| crystal | symmetry | functional | high-frequency dielectric constant ε∞ (r2SCAN) |
|---|---|---|---|
| HgO5Si2 | C2 | r²SCAN | 2.57 |
| AsBeNaO4 | Cc | r²SCAN | 2.66 |